Computed values

Q: What does DFT-r2SCAN give for monoclinic Sr5Ge2N6 (C2/c, No. 15) (at 300 kelvin)?
A: The Λ_median of heat-carrying phonons is 1.9 nm, the median group velocity of heat-carrying phonons is 1.5 km/s and the median lifetime of the phonons responsible for heat conduction is 1.4 ps.

Q: What does DFT-r2SCAN give for monoclinic Cu2HgGeSe3S (Cm, No. 8) (at 300 kelvin)?
A: The Λ_median of heat-carrying phonons is 77 nm, the median group velocity of heat-carrying phonons is 1.8 km/s and the median lifetime of the phonons responsible for heat conduction is 40 ps.